- amorphous SiO2 with 4.1 Si-CH3 per nm², etch step (*O)3Si(CH3) + H2O(g) → (*O)2Si(CH3)(OH) + *OH (H2O breaking the Si-O back bond), at the Si that starts bonded to O at 1.62, O at 1.64, O at 1.67 and C at 1.85 Å, whose 1.62 Å bond breaks, 1.45 nm² cell: HSE06-D3(BJ)//r2SCAN+rVV10 (remark: r2SCAN+rVV10 missed its lab check on barriers; may include the release of crowding strain; one patch of a glass that a learned potential made; one site of one small amorphous model) E(TS) − E(adsorbed reactants) 1.53 eV, saddle-point energy relative to the separated-reactant asymptote 1.19 eV, reverse barrier 0.87 eV